Calculations on Mg2Ti4CN (P-3m1, No. 164) with MACE-MPA-0 (machine-learned potential) yield a B_0 of 119 GPa.